{"compound": "SiOCH, modeled as methylated amorphous SiO2 with 2.8 Si-CH3 and 1.4 OH per nm²", "system": "reaction O-H* + SiH3(NSi2H6) → O-SiH3* + disilazane, at a gas pressure of 10 Pa, in a 1.45 nm² simulation cell", "method": "transition-state theory on ωB97M-V//r²SCAN+rVV10", "remark": "r2SCAN+rVV10 missed its lab check on sticking probabilities; one patch of a glass that a learned potential made; the slab may have a lower form", "Arrhenius activation energy Ea with the adsorbed state as initial state, T = 250 °C [eV]": 1.01, "log10[k(250 °C)/s⁻¹] for the adsorbed precursor state reacting": 1.5, "decadic logarithm of the reverse reaction rate constant, k in s⁻¹, at 250 °C": -2.4, "log10 γ (γ = reaction probability per collision) at 250 °C": -10.2}